First-principles data

Formula; Space group; Theory; Density of states within about 0.4 eV of the Fermi energy [states/eV per atom]
Ba4MgZn3Ge4; I-42m; MS2; 0.187